First-principles data

Task: estimate the r2SCAN+U result for MgInNpCl6 (space group P-31c).
Answer: number of electrons in occupied 5s states per In atom 2.0, centre of gravity of the occupied In 5s states with respect to the top of the valence band -2.27 eV, number of electrons in occupied 5p states per In atom 0.6, number of electrons in occupied 6d states per Np atom 1.6, number of electrons in occupied 5f states per Np atom 4.2 and centre of gravity of the occupied Np 5f states with respect to the top of the valence band -0.23 eV

Task: estimate the r²SCAN result for monoclinic Sr3AlSn3 (space group C2/m).
Answer: number of electrons in occupied 3p states per Al atom 2.3, centre of gravity of the occupied Al 3p states with respect to the Fermi energy -3.35 eV, number of electrons in occupied 5s states per Sn atom 1.6, centre of gravity of the occupied Sn 5s states with respect to the Fermi energy -7.41 eV, number of electrons in occupied 5p states per Sn atom 3.5 and centre of gravity of the occupied Sn 5p states with respect to the Fermi energy -2.19 eV

Task: estimate the r²SCAN result for cubic In7IrTaO8 (space group F-43m).
Answer: number of electrons in occupied 5d states per Ta atom 2.5, centre of gravity of the occupied Ta 5d states with respect to the Fermi energy -7.15 eV, number of electrons in occupied 2p states per O atom 4.8 and centre of gravity of the occupied O 2p states with respect to the Fermi energy -5.64 eV

Task: estimate the r²SCAN result for rock-salt RbF (space group Fm-3m).
Answer: number of electrons in occupied 4p states per Rb atom 6.0, centre of gravity of the occupied Rb 4p states with respect to the top of the valence band -7.35 eV, number of electrons in occupied 2p states per F atom 5.8 and centre of gravity of the occupied F 2p states with respect to the top of the valence band -0.29 eV